Simulation summary

Task: estimate the DFT (r2SCAN) result for GaB<sub>4</sub>As<sub>3</sub>PSb (P1, #1) (uniaxial strain ε = -0.8% along [100]) (remark: without LO-TO splitting).
Answer: highest optical phonon frequency at Γ 695 1/cm

Q: What does r2SCAN+rVV10 give for AlBN<sub>2</sub> (Pm, #6) (ε<sub>biax</sub> = +3.6% in the (100) plane) (remark: without LO-TO splitting)?
A: The highest optical phonon frequency at Γ is 1434 1/cm.

Task: estimate the DFT-PBEsol result for TaCo3S4 (P-43m) (remark: not the ground state; doubtful: the run may have ended in a false, metastable or unconverged electronic or spin state; without LO-TO splitting).
Answer: highest optical phonon frequency at Γ 407 1/cm

Q: What does AM05 give for RbBrF<sub>2</sub> (P6<sub>3</sub>/mmc, #194) (ε<sub>biax</sub> = +1% in the (0001) plane) (remark: without LO-TO splitting)?
A: The highest optical phonon frequency at Γ is 509 1/cm.

Task: estimate the DFT-PBEsol result for IrGa (P6<sub>3</sub>/mmc, #194) (remark: without LO-TO splitting).
Answer: highest optical phonon frequency at Γ 333 1/cm

Q: What does DFT (r2SCAN) give for RbLiSnCl6 (P312) (at 4 GPa) (remark: without LO-TO splitting)?
A: The highest optical phonon frequency at Γ is 351 1/cm.

Q: What does DFT (r2SCAN) give for calcium zirconium trioxide (CaZrO<sub>3</sub>) (R3c, #161) (remark: without LO-TO splitting)?
A: The highest optical phonon frequency at Γ is 770 1/cm.

Task: estimate the DFT (r2SCAN) result for Cu<sub>2</sub>GeSTeSe (P2<sub>1</sub>, #4) (remark: without LO-TO splitting).
Answer: highest optical phonon frequency at Γ 309 1/cm